{"formula": "the gas-phase ion-pair formation e⁻ + MnCp(CO)2(OH2) → Mn(CO)2(OH2)⁺ + Cp⁻ + e⁻", "xc": "r²SCAN-D4//ωB97X-D3(BJ)", "remark": "not checked against measurements", "thermodynamic threshold (T = 0 K) [eV]": 8.43}